Calculated properties

Crystal & Symmetry & System & Method & Remark & Result \\
\hline
Sc$_2$ZrAl$_6$ intermetallic & P6/mmm & Ti$_\text{Zr}$, 1/6 substitution & MACE-MPA-0 (machine-learned potential) & - & substitution energy 0.64 eV \\
Ba2AuSb & P4/mmm & neutral Au vacancy, 32-atom cell, from the pure elements & vdW-DF2 & doubtful: it includes the strain energy of another functional's geometry & formation energy 1.48 eV \\